First-principles data

RPBE predicts that the AuGeTe (010) surface (Pca2<sub>1</sub>) has a H adsorption energy (RPBE) of 0.57 eV. RPBE gives the (001) surface of CaNiN (P42/mmc) a H adsorption energy (RPBE) of 0.05 eV. RPBE gives the (110) surface of LaCu2Zn9 (I41/amd) (slab: large) a H adsorption energy (RPBE) of -0.17 eV. RPBE gives the Er<sub>2</sub>CuGa (102) surface (P4/mmm) a H adsorption energy (RPBE) of -0.58 eV.